Computed values

compound	symmetry	case	functional	calculated smallest direct gap [eV]
TaSbO5	Pm, monoclinic	biaxial ε∥ = -1.5%, (001) plane	RPBE	2.558